Calculated properties

Zr4C2AsSe in P-6m2 was studied in DFT-HSE06, where its calculated band gap equals 0.0 eV.

Within DFT (LDA), rhombohedral KRhSe2 in R-3m, No. 166 is found to have a calculated band gap of 0.6 eV.

cubic SrNbF6 in Fm-3m, No. 225 (uniaxially strained by -3.6% along [110]) was studied in SCAN+rVV10, where its calculated band gap equals 0.0 eV.

Within DFT-HSE06, Cd3NbAu4 in P4/mmm is found to have a calculated band gap of 0.0 eV.